First-principles data

r²SCAN ΔSCF on r²SCAN+rVV10 geometries run on amorphous HfO2 with 6.7 OH per nm², surface Hf atom (bonded to 6 O; 1.7 Å below the adsorbate-free surface's top heavy atom; one of 3 alike) beside reacted SiH2 (turned into H3OSi (with OH from the slab, on O)), coverage 0.84 per nm² (remark: its lab check passed, but had no case like this; one small patch, and a learned potential made the glass; its calibration, in a metal, may not carry over; other products may be lower; less sure, as electrons probably drifted into a level that the hole pulls down; less sure for a transition metal in a compound) finished: binding energy E_b of the hafnium 4f7/2 level with respect to the vacuum level of the surface without adsorbates (calibrated to one measured line) = 19.89 eV